With DFT-r2SCAN, we obtain for BaCa(CO3)2 (space group P21/m) a stiffness matrix element C46 of -13.6 GPa.